## YLaH6O6 (space group P-6, #174), point defect V_H^{0} (site 2 of 2), 28-atom cell, μi = μi(pure element)
r2SCAN meta-GGA results
formation enthalpy: 2.70 eV

## ordered KTa0.5Nb0.5O3 (space group Fm-3m, #225), point defect V_K^{0}, 30-atom cell, μi = μi(pure element)
BLYP results
remark: doubtful: it includes the strain energy of another functional's geometry
formation enthalpy: 4.21 eV

## In2CuO4 (space group Fd-3m, #227), point defect V_Cu^{0}, 28-atom cell, μi = μi(pure element)
r2SCAN meta-GGA results
remark: doubtful: it includes the strain energy of another functional's geometry
formation enthalpy: 3.19 eV

## ScInN2 (space group P2/m), neutral In vacancy (site 2 of 2), 24-atom cell, from the pure elements
PET-OMat-S (machine-learned potential) results
formation enthalpy: 4.30 eV